Computed values

Pb2ZrTiO6 (P4mm, #99), (110) biaxial strain, ε = -1.2% by DFT (PBEsol) => E(ε) − E(0) 2.669 meV per atom, mean in-plane stress (negative in compression) -2.618 GPa
SiO2 (P6222), +2% biaxial strain in the (11-20) plane, other dimensions held by Vashishta (force field) => E(ε) − E(0) 3.714 meV per atom, mean in-plane stress (negative in compression) 2.082 GPa
berlinite AlPO4 (P3121), -2% biaxial strain in the (0001) plane by PET-MAD-S 1.6+D3(BJ) (machine-learned potential) => E(ε) − E(0) 2.423 meV per atom, mean in-plane stress (negative in compression) -1.588 GPa
Mn2GaAlGe2 (P4mm, #99), (110) plane strained biaxially by -2.4%, remaining dimensions unchanged by DFT (PBE) (remark: doubtful: it includes the strain energy of another functional's geometry) => E(ε) − E(0) 48.30 meV per atom
Ti2Si3C5 (P3m1, #156), ε = +1% along [0001], all other strain components zero by DFT (PBE) (remark: doubtful: it includes the strain energy of another functional's geometry) => E(ε) − E(0) -1.778 meV per atom
Pt2Al9 (P21/c), +1.5% biaxial strain in the (001) plane by PET-OMat-S (machine-learned potential) => E(ε) − E(0) 4.603 meV per atom, mean in-plane stress (negative in compression) 2.866 GPa
Pt4GeSi3 (Pmc2_1, #26), -1% strain applied along the [010] axis by DFT (PBE) => E(ε) − E(0) 0.864 meV per atom, σ (uniaxial, tension positive) -1.591 GPa
HfTiGeSi3 (C2, #5), -1% strain applied along the [100] axis by PET-OMAD-S (machine-learned potential) => E(ε) − E(0) 1.233 meV per atom, σ (uniaxial, tension positive) -2.609 GPa